Calculated properties

| Compound | Space group | Case | Theory | Electronic DOS in a window of about ±0.4 eV centered on the Fermi energy [states/eV per atom] | Electron spin polarization in an energy window around E_F [%] | net spin magnetization integrated over the cell [μB] | Maximum atom-resolved spin moment [μB] |
|---|---|---|---|---|---|---|---|
| TiFeNiAl | F-43m, no. 216 | neutral Ti vacancy, 32-atom supercell | DFT (LDA) | 0.786 | 0.22 | 2.299 | 0.434 |